Formula	Space group	System	Method	Remark	Local moment on the Ru atom (charge +3, in its PAW sphere) [μB]	Local moment on the Ru atom (charge +1, in its PAW sphere) [μB]	Local moment on the Ru atom (charge 0, in its PAW sphere) [μB]
MgZnO2	Pmc21	interstitial Ru, an ordered alloy	r²SCAN	the spin is unsure; a lower state may be missing	0.81	2.28	1.67